Calculated properties

When a free-standing 0.85 nm diameter [010] nanowire of TiSi (space group Pnma) (14 atoms per repeat, as Ti7Si7, 300 K, current along the wire) is calculated with RPBE on rescaled r²SCAN geometries (remark: not checked against measurements), the ballistic conductance at E − EF = -0.2 eV is 3.17 G₀, the ballistic conductance at E − EF = -0.1 eV is 3.09 G₀, the ballistic conductance at E − EF = +0.1 eV is 3.27 G₀ and the ballistic conductance at E − EF = +0.2 eV is 2.22 G₀.
We ran r²SCAN+rVV10 on SiH2I2 on TiN(111) terminated by a complete O layer in the following N positions, with H on one third of the O (coverage 1.08 per nm², intact) (remark: an idealized termination) and found that its min. d(H···I), H-bond with surface O-H as the donor is 2.73 Å, its maximum change in I–Si bond length upon adsorption is 0.011 Å and its maximum change in Si–H bond length upon adsorption is 0.002 Å.
When the reaction Cl* + H* → HCl(g) (recombinative desorption) at two neighbouring top atoms (Si-Cl and Si-H) on otherwise H-covered 4H-SiC(0001) (0.98 nm² cell) is calculated with ωB97M-V//r²SCAN+rVV10 (remark: not checked against measurements; its electronic state is in doubt), the energy change of reaction, final state = separated products is 4.65 eV.
When In–Sb bond cleavage in InCl2(H2O)-SbH2 (a cluster model of InSb) by HBr in aqueous solution (3 further explicit waters, etchant at 1 mol/L, its parts already together, a path on which the metal first binds the new group) is calculated with PBE0-D3(BJ)/SMD//B3LYP-D4 (remark: this method missed its lab check; includes the metal's uptake of water; the metal may hold too few waters), the ΔGRC relative to isolated reactants (T = 25 °C) is 14.9 kJ/mol, the G(TS1) − G(separated reactants) for In–Br formation at 25 °C is 27.0 kJ/mol, the relative free energy ΔG of IM1 at 25 °C (bond still intact, new ligand other than water at the metal centre, separated reactants taken as zero) is -20.4 kJ/mol, the ΔG‡(TS2, H transfer) measured from the separated reactants at 25 °C is 61.1 kJ/mol, the ΔG of the second intermediate vs. separated reactants (bond intact, new ligand other than H2O on the metal, 25 °C) is 33.1 kJ/mol and the Gibbs free energy of TS3 (In-Sb bond cleavage) relative to the separated reactants at 25 °C is 41.1 kJ/mol.
When restructured clean m-HfO2(001) after adsorption of 5.7 HBr molecules per nm² (1.05 nm² cell) is calculated with rev-vdW-DF2//r²SCAN+rVV10 (remark: a rebuilt layer, which a real surface needn't reach), the shift of the vacuum level from the unmodified surface, relative to the potential deep in the slab is 0.00 eV.
When a freestanding corundum-type Al2O3 (α phase, R-3c) nanosheet with (01-12) faces and a thickness of 8 cation layers (indexed on a 4.8 × 4.8 × 13.0 Å cell, with 1 HF taken up on each face per 24 Å² cell) is calculated with r²SCAN+rVV10 (remark: not checked against measurements), the interlayer relaxation between cation layers 1 and 2 relative to the bulk (numbered from the surface, averaged over both faces) is 0.8 %, the interlayer relaxation between cation layers 2 and 3 relative to the bulk (numbered from the surface, averaged over both faces) is 0.7 %, the interlayer relaxation between cation layers 3 and 4 relative to the bulk (numbered from the surface, averaged over both faces) is -0.3 % and the interlayer relaxation between cation layers 4 and 5 relative to the bulk (numbered from the surface, averaged over both faces) is 0.0 %.
We ran RPBE on the Si adatom on Si-terminated W5Si3-type W5Si3(100) (ideal cut, lowest-energy termination) (remark: not checked against measurements; may include the magnetism of the slab's underside; uses lower magnetic states in which it wasn't relaxed) and found that its effective energy of formation at 300 °C with respect to the bulk stoichiometric crystal is 0.61 eV.
We ran r²SCAN+rVV10 on polar orthorhombic ZrO2 with Ce substituting for 6.25% of the cations ((111) film at -2% biaxial strain, one quasi-random Zr30Ce2O64 cell, uniform polarization reversal with oxygen crossing the cation planes, through Pbcm) and found that its cell volume per cation at the saddle point is 33.02 Å³ and its computed bandgap energy (at the transition state) is 2.47 eV.
We ran rev-vdW-DF2 on chain-C6(ad) → CCCCC(ad) + C(ad) on ruthenium (10-15) (chain-C6: a chain of bare carbon atoms) and found that its carbon–carbon distance in the transition structure (bond being broken) is 2.08 Å, its TS imaginary mode frequency with a frozen slab (absolute value) is 481 1/cm, its q_ads(TS), net Bader charge is -2.13 e and its ZPE correction to the forward barrier is -0.07 eV.
We ran r²SCAN+rVV10 on the reaction SiH3Me → SiH2Me* + H* (SiH3Me = methylsilane) on Ge(100)-p(2×2) (bare surface, buckled dimers) (1.28 nm² cell) and found that its product-state length of the newly formed Si–Ge bond is 2.38 Å and its product-state length of the newly formed H–Ge bond is 1.54 Å.
We ran DFT-PBEsol on C interstitial at the asymmetric Σ75 (3 -4 0)/(2 -11 10) grain boundary in bcc Mo (52.2°) (site ranked 2 of 140 from the most stable by a learned potential, 0.67 solute atoms per nm²) (remark: not checked against measurements) and found that its energy change on moving the solute from its most stable site in bulk Mo to this site (negative if bound) is -2.25 eV.
We ran PBE0-D3(BJ)//ωB97X-D3(BJ) on the electron-attachment-induced fragmentation of vapor-phase IrO2F2 into IrO2F⁻ and neutral F (remark: not checked against measurements) and found that its 0 K thermochemical limit for the reaction is -0.47 eV.
When the reaction [C4H12NSi]H* + MoO2Cl2 → [C4H12NSi]MoO2Cl* + HCl at a full inhibitor layer of bis(dimethylamino)dimethylsilane (bound by SiMe2(NMe2)2 + 2 H* → SiC4H13N* + C2H7N; 2.0 per nm²) on a-WO3 surface (4.1 OH nm⁻²) representing the native oxide of tungsten (1.46 nm² cell, gas at 10 Pa) is calculated with transition-state theory on HSE06-D3(BJ)//r²SCAN+rVV10 (remark: not checked against measurements; a product has no bond to the surface, and might desorb; one patch of a glass that a learned potential made; other bonds change too; the reference layer relaxed to a lower form; with estimated vibrations), the Arrhenius activation energy of the gaseous product's desorption step, 400 °C is 0.34 eV and the log10 of the first-order rate constant for desorption of the gaseous product in s⁻¹ at 400 °C is 12.9.
When B2H6 adsorbed on Si(110), with one H on each top Si atom (1.25 nm² cell) is calculated with r²SCAN+rVV10 (remark: not checked against measurements), the energy change on adsorption of the intact molecule (negative if bound) is -0.18 eV.
When an O atom (bonded to 1 In, 1 Ga and 1 Zn; 3.72 Å from the defect) at an O vacancy holding one H (charge -1; as H on metal; the missing O was bonded to 1 Ga and 2 Zn; nearest metals Zn at 1.6 Å, Zn at 1.7 Å, Zn at 2.1 Å, Zn at 2.2 Å and Zn at 3.3 Å) in a-In–Ga–Zn–O with cation ratio In:Ga:Zn = 1:1:4 is calculated with LAK on r²SCAN geometries (remark: such values missed their lab check; a learned potential made the glass; it may ionize in a larger cell; metals trap two of the electrons, and in HSE06 such forms are almost never as stable as charge +1; includes a lasting rearrangement of the glass), the nuclear quadrupole coupling constant C_Q of ¹⁷O is 4.49 MHz.
When the step along [1-11] on the (110) surface of cubic Nb (space group Im-3m) (unreconstructed, one layer high, from the vicinal (6 5 -1) surface with terraces 14.8 Å wide) is calculated with r²SCAN+rVV10 on rescaled PBEsol geometries (remark: this method missed its lab check), the step formation energy E_step per unit cell along the step is 448 meV and the step formation energy β per unit length is 156.1 meV/Å.
When the reaction [C4H9S]* + HfCp2Cl2 → Cl* + [C4H9S]Hf(C5H5)2Cl (HfCp2Cl2 = dichlorobis(cyclopentadienyl)hafnium) at a full inhibitor layer of butanethiol (bound by BuSH → C4H9S* + ½ H2; 6.1 per nm²), less one molecule per cell, on bare (111) face of copper (1.48 nm² cell) is calculated with rev-vdW-DF2//r²SCAN+rVV10 (remark: not checked against measurements; an inhibitor lifts off the surface, over an unknown barrier; from a constrained structure, not a true saddle), the transition-state energy relative to the separated reactants is 2.84 eV and the transition-state energy relative to the adsorbed state is 3.38 eV.
We ran DFT (r2SCAN) on an O atom (bonded to 3 In and 1 Zn; 3.67 Å from the defect) at an O vacancy (charge +2; the missing O was bonded to 3 In and 1 Zn; nearest metals In at 2.2 Å, Zn at 2.3 Å, In at 2.4 Å, In at 2.6 Å and Ga at 3.1 Å) in InGaZnO4 with an amorphous structure (remark: such values missed their lab check; a learned potential made the glass) and found that its nuclear quadrupole coupling constant C_Q of ¹⁷O is 2.88 MHz and its η (EFG) is 0.43.
When the gas-phase electron-impact dissociative ionization e + TaOI2 → TaI2⁺ + O + 2e is calculated with B2GP-PLYP-D3(BJ)//ωB97X-D3(BJ) (remark: not checked against measurements), the 0 K thermochemical limit for the reaction is 15.54 eV.
When a Ga atom (bonded to 5 O; 3.45 Å from the defect) at interstitial H (charge -1; as a hydroxyl; nearest metals Ga at 2.6 Å, Zn at 2.7 Å, Ga at 3.1 Å, Ga at 3.2 Å and Ga at 3.3 Å) in non-crystalline Ga-Zn oxide of metal composition Ga:Zn = 5:1 is calculated with HSE06 on r²SCAN geometries (remark: such values missed their lab check; a learned potential made the glass; metals trap two of the electrons, and in HSE06 such forms are almost never as stable as charge +1; includes a lasting rearrangement of the glass), the nuclear quadrupole coupling constant C_Q of ⁷¹Ga is -12.5 MHz.
We ran rev-vdW-DF2 on SiH3N(CH3)2 on Co/Si-terminated CoSi(100) (remark: this method missed its lab check on binding energies; some starts fell apart, so it may be short-lived) and found that its ΔG of adsorption at 200 °C and a pressure of 10 Pa, harmonic adsorbate model is -0.63 eV, its ΔG of adsorption at 300 °C and a pressure of 10 Pa, harmonic adsorbate model is -0.35 eV and its ΔG of adsorption at 400 °C and a pressure of 10 Pa, harmonic adsorbate model is -0.06 eV.
We ran r²SCAN-D4/SMD//B3LYP-D4 on wet-chemical Si-H bond oxidation by aqueous H2O2 in a Si(GeH3)2(SiH3)-H cluster representing SiGe (3 further explicit waters, etchant at 1 mol/L, multistep oxidation) (remark: this method missed its lab check; the change with temperature is unreliable) and found that its log10 of the pseudo-first-order Eyring rate constant per bond in s⁻¹ at 80 °C and 1 mol/L etchant is -3.3.
When the gas-phase dissociation ReO2Br⁻ → ReO2⁻ + Br is calculated with ωB97M-V//ωB97X-D3(BJ) (remark: not checked against measurements), the dissociation energy at 0 K is 4.05 eV.
We ran ωB97M-V//ωB97X-D3(BJ) on gaseous HfF2(NH3) (name: amminedifluorohafnium) (remark: not checked against measurements; the spin-orbit correction may lower a closed shell slightly too much) and found that its vertical ionization potential is 6.40 eV, its adiabatic ionization potential is 6.03 eV, its vertical electron affinity is 0.09 eV and its adiabatic EA with the anion optimized to a complex of weakly interacting fragments is 0.17 eV.
When a shorted capacitor of monoclinic (P21/c) ZrO2 (001) between Si-ended CoSi2(001) electrodes (8 cation planes thick, clamped to the polar phase's lattice, twofold axis a along the polar phase's long axis, fluorite-type CoSi2 strained to fit the film, abrupt single-domain model) is calculated with TASK on r²SCAN+rVV10 geometries (remark: the same calculation in HSE06 missed its lab check), the mean electron SBH of the two contacts is 1.04 eV and the average p-type Schottky barrier height of the two interfaces is 3.98 eV.
When initially pristine wurtzite-phase ZnO (10-10), with 0.7 O per nm² replaced by S (1.34 nm² cell) is calculated with r²SCAN+rVV10 (remark: from a provisional projection), the average Zn-O back-bond ICOHP before surface modification (bonds that stay intact, surface Zn that receives 1 added S) is -2.03 eV and the average Zn-O back-bond ICOHP after surface modification (unbroken bonds, surface Zn with 1 added S) is -2.01 eV.
We ran r²SCAN+rVV10 on a parallel-stacked WS2-on-MoS2 heterobilayer in the AbA BcB configuration (sites lettered from the bottom, anions in capitals, strained to a common lattice, doped by two symmetric gates, carriers at 300 K, atoms held fixed, steps are vacuum above minus below, each extrapolated to the plane midway between the outermost atoms) (remark: this method missed its lab check) and found that its potential step at an n-type carrier density of 3×10¹³ cm⁻² is 260.6 mV.
We ran r²SCAN+rVV10 on wurtzite Al0.83Sc0.17N with Gd on 8.33% of the cation sites (stress-free, one quasi-random Al36Sc8Gd4N48 cell, uniform polarization reversal through the layered hexagonal structure) (remark: 4f levels left out) and found that its cell volume per cation at the saddle point is 21.98 Å³, its transition-state c/a ratio is 1.270 and its computed bandgap energy (at the transition state) is 2.04 eV.
When an O atom (bonded to 1 In and 2 Zn; 2.57 Å from the defect) at interstitial H (charge -1; as a hydroxyl; nearest metals Zn at 2.4 Å, Ga at 2.4 Å, Zn at 2.6 Å, Ga at 2.9 Å and Zn at 3.2 Å) in amorphous In-Ga-Zn oxide (In:Ga:Zn = 1:3:6) is calculated with DFT (r2SCAN) (remark: not checked against measurements; a learned potential made the glass; it may ionize in a larger cell; metals trap two of the electrons, and in HSE06 such forms are almost never as stable as charge +1; without the cell's charged background, about 0.2 eV higher per unit of positive charge; with the core hole its sign may differ), the initial-state contribution to the O 1s binding energy shift from the average over O atoms in the defect-free film is -0.36 eV and the defect-induced initial-state shift in the O 1s binding energy of the same atom is -0.10 eV.
When the reaction [C2H3O2]* + Zr(NMe2)4 → NMe2* + [C2H3O2]Zr(NMe2)3* (Zr(NMe2)4 = tetrakis(dimethylamido)zirconium) at a full inhibitor layer of acetic acid (bound by AcOH + OH* → C2H3O2* + H2O; 4.5 per nm²), less one molecule per cell, on hydroxylated monoclinic ZrO2(-111) facet bearing 4.5 bridging OH groups per square nanometer (1.33 nm² cell, gas at 10 Pa) is calculated with transition-state theory on optB88-vdW//r²SCAN+rVV10 (remark: not checked against measurements; from a constrained structure, not a true saddle; the constraint may raise the top; with estimated vibrations), the log10 of the surface reaction rate constant relative to the adsorbed state, k in s⁻¹, T = 250 °C is 0.8.
When N at the coincidence interface of Ir(111) with cubic (3C) SiC(111) terminated by Si (one solute atom per 0.77 nm², matched at 4:3 surface cells, rotated by 30°, SiC strained by 1.9% and 1.9%) is calculated with DFT (r2SCAN) (remark: not checked against measurements; an idealized interface, with no sites tried inside the SiC), the min E_seg vs. interstitial solute in bulk Ir (E_seg < 0: segregation favored) is -1.79 eV.
We ran r²SCAN+rVV10//rev-vdW-DF2 on solid Pt(C9H5F5NO)2 (C9H5F5NO has SMILES [O-]C(=Cc1ccccn1)C(F)(F)C(F)(F)F) (molecular crystal, space group P21/c, 2 formula units per primitive cell, hypothetical packing copied from the Pd analogue) (remark: the same calculation in rev-vdW-DF2 missed its lab check on differences between like compounds) and found that its static-lattice sublimation energy is 177.1 kJ/mol and its sublimation enthalpy at 298 K from the static energy with a −2RT correction is 172.1 kJ/mol.